Q: What does r2SCAN give for LaCoSi3 (I4mm)?
A: The electronic density of states near the Fermi level (within about 0.4 eV) is 0.345 states/eV per atom.

Q: What does PBEsol give for Pd2AgSn (Fm-3m)?
A: The electronic density of states near the Fermi level (within about 0.4 eV) is 0.389 states/eV per atom.